Simulation summary

Formula, Symmetry, Case, Theory, Remark, Result
"upper-layer-shifted ZrSSe/ZrSe2 bilayer, 1/6 of the long diagonal from AbC CbA, with ZrSSe on top ordered Se-Zr-S from the bottom", -, "upper-case anion and lower-case cation sites, lettered from below, strained to a common lattice, AbC AcB located at 1/3", r2SCAN+rVV10, not checked against measurements, stacking energy ΔE_stack relative to the AbC AcB registry 42.47 meV per unit cell; d_int (distance between the layers' facing atomic planes) 3.458 Å; electrostatic potential jump from the vacuum below to the vacuum above 103.7 mV
aqueous [Cu(C8H4O4)(H2O)5], -, "octahedral, doublet, ligand bound by 1 carboxyl O; ligand, in any protonation state: phthalate", ωB97M-V/SMD//B3LYP-D4 with no outer waters, -, HOMO energy -9.136 eV; energy of the lowest unoccupied molecular orbital (which may be diffuse) -0.662 eV; solvation free energy (continuum model) -228.4 kJ/mol; dipole moment 17.88 D
an O vacancy with added N near the interface of amorphous HfO2 on amorphous InGaZn4O7, -, 0.2 Å into the amorphous HfO2 from interface 1, DFT-r2SCAN, one site in one model; the passivant doesn't stay bonded at the defect; a nearby site is lower; a lower state of another sort isn't counted; includes a wider rearrangement of the stack; the same calculation in HSE06 missed its lab check, Fermi level above the amorphous InGaZn4O7 VBM at which charge states +5 and +4 have equal formation energy 0.86 eV; Fermi level above the amorphous InGaZn4O7 VBM at which charge states +5 and +2 have equal formation energy 0.84 eV
metathesis reaction SiF4 + SiH2Cl2 → SiHF3 + SiHCl2F in the gas phase, -, -, transition-state theory with Eckart tunneling on ωB97M-V//ωB97X-D3(BJ), not checked against measurements, base-10 logarithm of the limiting high-pressure rate constant k∞ in cm³ molecule⁻¹ s⁻¹ at 100 °C -37.9; base-10 logarithm of the limiting high-pressure rate constant k∞ in cm³ molecule⁻¹ s⁻¹ at 200 °C -32.9; base-10 logarithm of the limiting high-pressure rate constant k∞ in cm³ molecule⁻¹ s⁻¹ at 300 °C -29.6; base-10 logarithm of the limiting high-pressure rate constant k∞ in cm³ molecule⁻¹ s⁻¹ at 400 °C -27.2
monoclinic HfO2, P21/c, "N on O's site next to Y on Hf's site, charge +3, spin 1/2, on the O site with 3 Hf at a mean 2.08 Å, about C1 symmetry, nucleus: Y with 6 O at 2.11 to 2.30 Å and 1 N at 2.95 Å, part of the defect, 2.95 Å from the atom with the most spin", DD-PBE0 on HSE06 geometries, -, atomic spin population (Voronoi partitioning) -0.001 electrons
the reaction cyclo[C(CHCH3)CHCHCHCH]* → cyclo[C(CHCH2)CHCHCHCH]* + H* on Rh(100), -, -, rev-vdW-DF2, -, "d(C–H) at the transition state for the bond being cleaved 1.48 Å; magnitude of the imaginary vibrational wavenumber at the saddle point, slab kept rigid 840 1/cm; total net Bader charge of the adsorbed species in the TS geometry -0.23 e; ZPVE correction to the forward barrier height -0.16 eV"
the reaction H2* + Cl* → HCl* + H* on Co/Si-terminated CoSi(100) precovered with 8.5 Cl per nm², -, 1.17 nm² cell, harmonic transition-state theory on r2SCAN+rVV10//rev-vdW-DF2, "the same calculation in rev-vdW-DF2 missed its lab check on clean surfaces' barriers; the surface itself rearranges; the layer rearranges into a higher form than its reference, and a lower one may exist; the barrier may be too high, as the path starts above the reactants' lowest state; the slab's lower magnetic state isn't used", base-10 logarithm of the per-site forward rate constant in s⁻¹ at 200 °C and unit coverages 4.9; base-10 logarithm of the per-site forward rate constant in s⁻¹ at 300 °C and unit coverages 6.3; base-10 logarithm of the per-site forward rate constant in s⁻¹ at 400 °C and unit coverages 7.3
Mo(110) with 8.0 F per nm² on its terrace, -, "etch step *MoF5 + *F → MoF6(g) (the Mo is an adatom, and takes F from the terrace), 1.12 nm² cell", r2SCAN+rVV10, not checked against measurements; a higher saddle may lie on the way; a lower path may exist; the saddle may be that of another motion, E_act 1.22 eV; largest cumulative energy rise from any state to a later one on the reaction and desorption pathway 4.75 eV
alpha-quartz GeO2, -, "zirconium interstitial defect, lowest-energy state along the hop path", DFT-PBEsol, a rival form or path lies close; not checked against measurements, "minimum principal component of the elastic dipole tensor, charge state +4, Fermi level at the valence band maximum (positive for expansion) -4.8 eV; intermediate principal component of the defect elastic dipole in charge state +4, Fermi energy at the valence-band maximum, positive for a defect that expands the host -0.3 eV; elastic dipole tensor, max. principal value (q = +4, EF at VBM, > 0 for expansion) 5.2 eV"
wurtzite GaN, P63mc, "Sc on Ga's site next to interstitial N, charge +1, spin 1, about Cs symmetry, nucleus: Sc with 6 N at 2.03 to 2.64 Å, part of the defect, 2.12 Å from the atom with the most spin", DD-PBE0 on HSE06 geometries, not checked against measurements, CQ(⁴⁵Sc) -41.4 MHz
amorphous 3:2:1 indium-gallium-zinc oxide, -, "O atom (bonded to 3 In and 1 Ga at 1.87 to 2.31 Å), pristine structure from quench run 5", HSE06 on r2SCAN geometries, "such values missed their lab check; a learned potential made the glass; the sign means little, as η is near 1", ¹⁷O NMR quadrupolar coupling parameter C_Q -1.94 MHz
hydrogen-terminated germanium (111) with one hydrogen atom on every surface atom, -, "band of the symmetric N-C stretch of CH3 bonded to N (3 modes per cell) at the reacting site after the step Ge-H* + Hf(NMe2)4 → Ge-Hf(NMe2)3* + HNMe2, in-plane cell area of 1.2 nm²", DFT-PBEsol, the product may have lower forms, intensity-weighted average harmonic wavenumber 960 1/cm
an N dangling bond (backed by two Si and one Ga) with added F near the interface of Si3N4 on the polar faces of Al0.25Ga0.75N, -, "1.1 Å into the amorphous Si3N4 from interface 1, the metal face, (0001), of Al0.25Ga0.75N against Si3N4", DFT-HSE06, "one site in one model; the site was built around H, so may be tight; a lower structure may be missing; the passivant doesn't stay bonded at the defect; the defect moves or rebonds away from this site; not checked against measurements", "energy gain on capture of a free F atom (positive if bound) without change of the charge state -1 1.14 eV; binding energy relative to an isolated F atom with the Fermi level at midgap of Al0.25Ga0.75N (positive = bound) 1.14 eV; energy gain on capture of a neutral F atom from vacuum (Fermi level at the Al0.25Ga0.75N conduction-band minimum, positive if exothermic) 2.46 eV"
monoclinic (P21/c) HfO2 with Sc on 12.5% of the cation sites and W on 6.25% of the cation sites, -, "stress-free, one quasi-random Hf26Sc4W2O64 cell", DFT-PBEsol, not checked against measurements, calculated electronic band gap (counting any defect levels) 2.33 eV
pristine TiN (100) facet, -, "In atom (in C2H6In; bonded to 2 C, and to N and Ti of the surface) of the adsorbed product of the step InMe3 → InMe2* + Me*, adsorption density 0.86 nm⁻²", RPBE ΔSCF on r2SCAN+rVV10 geometries, "its lab check passed, but had no case like this; its calibration, in a metal, may not carry over; the product may have lower forms", "In 3d5/2 binding energy (referenced to the Fermi level, calibrated to one measured line) 443.67 eV"
Si2N2O, -, "silicon recoil atom, in sinoite (c < b < a), an atom bonded to 3 N and 1 O in a 200-atom cell at 0 K, recoiling along [-1 -0.34 0.94], 36° off-bond, 0.9 Å from the N atom 3.8 Å ahead", r2SCAN molecular dynamics, -, maximum displacement of the primary knock-on atom after a recoil of 35.7 eV 6.66 Å
the gas-phase abstraction AlH(CH3)2 + F → Al(CH3)2 + HF, -, -, r2SCAN-D4 on a saddle from the learned potential OrbMol-v2, not checked against measurements; DFT didn't confirm this saddle, saddle-point electronic energy relative to the reactant asymptote on the doublet potential energy surface -251.8 kJ/mol
theta-Al2O3, -, "pair made of magnesium replacing aluminum and an oxygen vacancy, charge 0, spin 1/2, on the O site with 3 Al at a mean 1.83 Å and the Al site with 6 O at a mean 1.93 Å, about C1 symmetry, nucleus: Mg with 5 O at 1.95 to 2.10 Å, part of the defect, 3.33 Å from the atom with the most spin", DFT-HSE06, this charge is never the stable one; the isotropic part lacks core polarization, isotropic hyperfine constant a(²⁵Mg) -7.17 MHz; ²⁵Mg axial hyperfine parameter b (A∥ = a + 2b) -1.12 MHz
h-BN, -, "pair made of beryllium replacing boron and a nitrogen-on-boron antisite, at the measured lattice, charge -1, atom: N with 3 N at 1.42 to 1.50 Å, part of the defect", r2SCAN ΔSCF, such values missed their lab check, N 1s BE shift vs. pristine crystal 2.31 eV; N 1s initial-state CLS vs. defect-free bulk 2.58 eV; screening contribution to the N 1s binding-energy shift with respect to the pristine crystal -0.27 eV
gaseous MnCp(CO)(OH2), -, name: aqua(carbonyl)(cyclopentadienyl)manganese, G0W0@ωB97X-D3(BJ)//ωB97X-D3(BJ), not checked against measurements; a ground state's spin is unsure, "binding energy of occupied level 25, counted from the highest, with levels of like energy grouped 33.1 eV; binding energy of occupied level 26, counted from the highest, with levels of like energy grouped 33.7 eV"
monolayer CuBiP2S6 in the CuInP2S6 structure, -, "upward dipole, relaxed starting from a polar structure", DFT-r2SCAN, not checked against measurements; another form is lower than the polar one, absolute VBM position (referenced to the vacuum above) -6.068 eV; E_CBM − E_vac (top side) -3.720 eV
unbroken Ge-O bond near the HfO2-on-Ge(001) interface, -, "0.0 Å into the Ge from interface 1, the upper (001) face of Ge against HfO2, total charge 0, reaction: Ge-O + H2 → Ge-H + H-O", RPBE + transition-state theory with a kT/h prefactor, one path at one site in one model; the bonds that change differ from those named; an end point may not be fully relaxed; not checked against measurements, log10 of the ZPE-corrected forward rate constant in s⁻¹ at 125 °C -6.4; log10 of the ZPE-corrected forward rate constant in s⁻¹ at 400 °C 1.7; log10 of the ZPE-corrected reverse rate constant in s⁻¹ at 125 °C -4.2; log10 of the ZPE-corrected reverse rate constant in s⁻¹ at 400 °C 3.0
elementary step HCOOH* → CHOH* + O* on C2H5-covered Ru(0001) with 4.9 preadsorbed C2H5 per nm², -, in-plane cell area 1.02 nm², harmonic transition-state theory on RPBE//rev-vdW-DF2, "the layer has a lower arrangement that the search missed; the barrier may be too high, as the path starts above the reactants' lowest state; the search may have missed a lower arrangement of the layer; the reactant is unbound in this method, so this means little", log10 of the forward rate coefficient in s⁻¹ at 200 °C -3.0; log10 of the forward rate coefficient in s⁻¹ at 300 °C -0.4; log10 of the forward rate coefficient in s⁻¹ at 400 °C 1.5
"bilayer GaS (parallel, AbbA BccB stacking)", -, "vertical pressure Pz = 1 GPa, site labels in bottom-up order, uppercase anions", rev-vdW-DF2, not checked against measurements, absolute VBM position (referenced to the vacuum above) -6.074 eV; E_CBM − E_vac (top side) -4.098 eV